CrPdAgAu [Pmmm] / optB86b-vdW (remark: doubtful: it includes the strain energy of another functional's geometry) / energy of mixing ΔE_mix (reference states: CrPdAu2 and CrPdAg2, both in space group P4/mmm): -18.31 meV atom⁻¹